Simulation summary

Ti8In in I4/mmm, (100) surface, 8.9 Å film; PBEsol; work function 3.37 eV
MgV2O4 in Imma, selenium dopant on an oxygen site (Se_O) (next to 2 Mg and 2 V), 1 out of 16; PBEsol; density of states within about 0.4 eV of the Fermi level 0.472 states/eV per atom; spin polarisation near the Fermi level 88.87 %; net spin moment of the cell 16 μB; largest spin moment on one atom 1.819 μB
Cu3In in P6_3/mmc; r²SCAN; density of states within about 0.4 eV of the Fermi level 0.296 states/eV per atom
InSn2 (0 0 1) in I4/mmm, d_slab = 14.7 Å; WC; work function 3.92 eV
ordered Si0.5Ge0.5 in P3m1; r²SCAN; lattice constant a 7.851 Å; lattice constant c 9.592 Å
ordered SrGa1.5Al2.5 in C222, nickel dopant on an aluminum site (Ni_Al) (site 2 of 4), 1 out of 15; PBEsol; substitution energy -0.63 eV
Ir2CuZn (1 1 0) in P4mm, d_slab = 7.7 Å; BEEF-vdW; work function 5.18 eV
LaAsO4 in I41/a, Sn substituting for As, 1 in 4; r²SCAN+rVV10; substitution energy 2.34 eV